Computed values

Crystal	Space group	System	Method	Density of states within about 0.2 eV of the Fermi level [states/eV per atom]
Ba₂ZnCu	P4/mmm	fixed Ba₂AuCu cell	rev-vdW-DF2	1.091